Simulation summary

Q: What does transition-state theory on optB88-vdW//r2SCAN+rVV10 give for the reaction MoO2Cl2 → MoO2Cl2* (between the inhibitors) at a full inhibitor layer of butylsilane (bound by SiH3(nBu) → SiC4H11* + ½ H2; 5.6 per nm²) on bare TiN(100) (1.78 nm² cell, gas at 10 Pa) (remark: not checked against measurements; from a constrained structure, not a true saddle; the reference layer relaxed to a lower form; the top may be a constrained point on the way into the layer; with estimated vibrations)?
A: The kB T² d ln k/dT for the reaction from the adsorbed state at 400 °C is 3.14 eV, the log10 of the rate constant from the adsorbed state in s⁻¹ at 400 °C is -11.3, the log10 kr (reverse reaction, kr in s⁻¹) at 400 °C is -32.4 and the decadic logarithm of the reaction probability per incident molecule at 400 °C is -26.0.